DFT results

r2SCAN's bands fitted to HSE06's (with spin-orbit coupling) gives cubic BeP2N4 (Fd-3m) (temperature: 300, bands: hse06, carriers: electrons, doping: 19) a HSE06+SOC band gap of the bands used of 5.14 eV. r2SCAN's bands fitted to HSE06's (with spin-orbit coupling) gives tetragonal Pb2TiGeO6 (I4mm) (temperature: 300, bands: hse06, carriers: holes, doping: 19) a HSE06+SOC band gap of the bands used of 3.23 eV. r2SCAN's bands fitted to HSE06's (with spin-orbit coupling) predicts that monoclinic RbCuPdTe5 (P2_1/m) (temperature: 300, bands: hse06, carriers: electrons, doping: 19) has a HSE06+SOC band gap of the bands used of 1.28 eV. r2SCAN's bands fitted to HSE06's (with spin-orbit coupling) predicts that kesterite Cu2ZnSiS4 (I-4) (temperature: 300, bands: hse06, carriers: holes, doping: 19) has a HSE06+SOC band gap of the bands used of 2.97 eV.